DFT results

We ran DFT (r2SCAN) on the (0001) surface plane of Mg8Hg4Ti8O11 (space group No. 166) (remark: on (0001), next to Hg) and found that its barrier to splitting adsorbed H2 in r2SCAN is 1.64 eV, its barrier to splitting gaseous H2 in r2SCAN is 1.56 eV, its energy of H2's fragments side by side in r2SCAN is 0.89 eV and its transition-state energy for splitting H2 in r2SCAN is 1.56 eV. We ran DFT (r2SCAN) on the (0001) surface plane of Ni2Cu2Zn3Sn (space group No. 194) (remark: on (0001), next to Ni) and found that its barrier to splitting adsorbed H2 in r2SCAN is 0.19 eV and its transition-state energy for splitting H2 in r2SCAN is -0.19 eV. When the (10-11) surface plane of LiMgNiZn3 (space group No. 160) is calculated with DFT (r2SCAN) (remark: on the NiZn2 side of (10−11), next to Ni), the barrier to splitting adsorbed H2 in r2SCAN is 0.08 eV, the transition-state energy for splitting H2 in r2SCAN is -0.34 eV and the energy of H2's fragments side by side in r2SCAN is -0.57 eV. When the (11-20) surface plane of CoNiAlSi2 (space group No. 156) is calculated with DFT (r2SCAN) (remark: on (11−20), next to Co), the barrier to splitting adsorbed H2 in r2SCAN is 0.01 eV and the transition-state energy for splitting H2 in r2SCAN is -0.36 eV. We ran DFT (r2SCAN) on the (103) surface plane of Y3InS (space group No. 62) (remark: on (103), next to Y) and found that its barrier to splitting adsorbed H2 in r2SCAN is 0.13 eV, its energy of H2's fragments side by side in r2SCAN is -2.32 eV and its transition-state energy for splitting H2 in r2SCAN is -0.08 eV. We ran DFT (r2SCAN) on the (011) surface plane of Rh4GaGeAs2 (space group No. 6) (remark: on the GaAs side of (011), next to Rh) and found that its barrier to splitting adsorbed H2 in r2SCAN is 0.12 eV, its energy of H2's fragments side by side in r2SCAN is -0.17 eV and its transition-state energy for splitting H2 in r2SCAN is -0.06 eV. We ran DFT (r2SCAN) on the (01-14) surface plane of La2PtAuBi2 (space group No. 164) (remark: on (01−14), next to La and Pt) and found that its barrier to splitting adsorbed H2 in r2SCAN is 0.00 eV and its transition-state energy for splitting H2 in r2SCAN is -0.12 eV. We ran DFT (r2SCAN) on the (130) surface plane of ScHf6TaGe16 (space group No. 5) (remark: on the HfTaGe6 side of (130), next to Ta) and found that its barrier to splitting adsorbed H2 in r2SCAN is 0.37 eV and its transition-state energy for splitting H2 in r2SCAN is -0.19 eV. We ran DFT (r2SCAN) on the (001) surface of Rh2BiSb (space group P21/m) (remark: on (001), next to Rh) and found that its barrier to splitting adsorbed H2 in r2SCAN is 0.10 eV, its transition-state energy for splitting H2 in r2SCAN is -0.10 eV and its energy of H2's fragments side by side in r2SCAN is -0.15 eV. When the (100) surface plane of Ni8H7 (space group No. 225) is calculated with DFT (r2SCAN) (remark: on the Ni4H3 side of (100), next to Ni), the barrier to splitting adsorbed H2 in r2SCAN is 0.10 eV, the transition-state energy for splitting H2 in r2SCAN is -0.38 eV and the energy of H2's fragments side by side in r2SCAN is -0.69 eV. We ran DFT (r2SCAN) on the (101) surface of Ba3MnO5 (space group I4/mcm) (remark: on (101), next to Ba and O) and found that its barrier to splitting adsorbed H2 in r2SCAN is 0.10 eV, its transition-state energy for splitting H2 in r2SCAN is -0.05 eV and its energy of H2's fragments side by side in r2SCAN is -1.19 eV. When the (111) surface plane of Co2ZnGa4Ge (space group No. 3) is calculated with DFT (r2SCAN) (remark: on the CoGa2 side of (111), next to Co), the barrier to splitting adsorbed H2 in r2SCAN is 0.10 eV, the transition-state energy for splitting H2 in r2SCAN is -0.55 eV and the energy of H2's fragments side by side in r2SCAN is -0.60 eV. When the (001) surface plane of Y5Ru2Rh2 (space group No. 139) is calculated with DFT (r2SCAN) (remark: on (001), next to Y), the barrier to splitting adsorbed H2 in r2SCAN is 0.07 eV and the transition-state energy for splitting H2 in r2SCAN is -0.06 eV. When the (010) surface of NaYSiO4 (space group Pnma) is calculated with DFT (r2SCAN) (remark: on (010), next to Na, O and Y), the barrier to splitting adsorbed H2 in r2SCAN is 0.08 eV, the transition-state energy for splitting H2 in r2SCAN is -0.14 eV and the energy of H2's fragments side by side in r2SCAN is -0.35 eV. We ran DFT (r2SCAN) on the (010) surface plane of β-trilithium tantalate (remark: on (010), next to O and Ta) and found that its barrier to splitting adsorbed H2 in r2SCAN is 0.90 eV, its barrier to splitting gaseous H2 in r2SCAN is 0.83 eV, its energy of H2's fragments side by side in r2SCAN is 0.66 eV and its transition-state energy for splitting H2 in r2SCAN is 0.83 eV. When the (32-1) surface plane of NbCu2Au15In2 (space group No. 12) is calculated with DFT (r2SCAN) (remark: on (32−1), next to Nb), the barrier to splitting adsorbed H2 in r2SCAN is 0.29 eV and the transition-state energy for splitting H2 in r2SCAN is -0.28 eV.